Computed values

[HSE06] rutile GeO2 [P42/mnm], Ni on Ge's site, charge -1, spin 1/2, about D2h symmetry, nucleus: Ni with 6 O at 1.88 to 2.00 Å, part of the defect and with the most spin (remark: not checked against measurements): eQV_zz/h for ⁶¹Ni = -58.7 MHz, η = 0.03